First-principles data

MS2 gives Sn in Pm-3m a DOS near EF (about ±0.2 eV) of 0.591 states/eV per atom.